Computed values

When Ru3Ni2Si5 (space group R-3m) is calculated with PET-OMat-S (machine-learned potential) (remark: without LO-TO splitting), the highest Γ-point phonon frequency is 330 cm⁻¹.
We ran SevenNet-l3i5 (machine-learned potential) on gold silver antimonide (Au<sub>2</sub>AgSb) (space group P4/mmm, tetragonal) (remark: without LO-TO splitting) and found that its highest Γ-point phonon frequency is 130 cm⁻¹.
We ran PET-OMAD-S+D3(BJ) (machine-learned potential) on C14H16Ag2N6O8 (space group P-1) (at 2 GPa) (remark: without LO-TO splitting) and found that its highest Γ-point phonon frequency is 3134 cm⁻¹.
We ran PET-OMat-S (machine-learned potential) on silver zinc indium selenide (AgZn<sub>2</sub>InSe<sub>4</sub>) (space group Pm, monoclinic) (remark: without LO-TO splitting) and found that its highest Γ-point phonon frequency is 217 cm⁻¹.
We ran HSE03 on Mn2CoGe (space group P4/mmm) (remark: doubtful: it relaxed to a cell whose proportions differ from the given one's by over 8%; without LO-TO splitting) and found that its highest Γ-point phonon frequency is 246 cm⁻¹.
When Ge2 N2 O1 (space group Cmc2<sub>1</sub>, orthorhombic) (-1% uniaxial strain along [010]) is calculated with PBEsol (remark: without LO-TO splitting), the highest Γ-point phonon frequency is 881 cm⁻¹.
We ran PET-OMat-S (machine-learned potential) on Cu13Co2 (space group C2/m) (remark: without LO-TO splitting) and found that its highest Γ-point phonon frequency is 247 cm⁻¹.
We ran r²SCAN on rubidium potassium mercury phosphide (Rb<sub>2</sub>K<sub>2</sub>HgP<sub>2</sub>) (space group R-3m, rhombohedral) (remark: without LO-TO splitting) and found that its highest Γ-point phonon frequency is 327 cm⁻¹.
When titanium chromium carbide (TiCrC) (space group R3m, rhombohedral) is calculated with SevenNet-l3i5 (machine-learned potential) (remark: without LO-TO splitting), the highest Γ-point phonon frequency is 800 cm⁻¹.
When Ca2MgHg4Ga3 (space group P-4m2) is calculated with PBEsol (remark: without LO-TO splitting), the highest Γ-point phonon frequency is 224 cm⁻¹.
We ran SevenNet-l3i5 (machine-learned potential) on Ba1 Bi2 Ca2 O1 Sr1 (space group I4mm, tetragonal) (remark: without LO-TO splitting) and found that its highest Γ-point phonon frequency is 263 cm⁻¹.
When YRh2GaSi (space group P4/nmm) is calculated with PBEsol (remark: without LO-TO splitting), the highest Γ-point phonon frequency is 435 cm⁻¹.
When NbAg2 (space group Immm) is calculated with LDA (remark: without LO-TO splitting), the highest Γ-point phonon frequency is 196 cm⁻¹.
When Hg4 Pb1 Se2 Te3 (space group C2/m, monoclinic) is calculated with SevenNet-0 (machine-learned potential) (remark: without LO-TO splitting), the highest Γ-point phonon frequency is 127 cm⁻¹.
We ran WC on ordered Hg<sub>0.25</sub>Zn<sub>0.75</sub>S<sub>0.75</sub>Se<sub>0.25</sub> (space group P3m1, trigonal) (remark: without LO-TO splitting) and found that its highest Γ-point phonon frequency is 338 cm⁻¹.
We ran PBEsol on Co<sub>2</sub>AuAl<sub>4</sub> intermetallic (space group Imm2, orthorhombic) (remark: without LO-TO splitting) and found that its highest Γ-point phonon frequency is 409 cm⁻¹.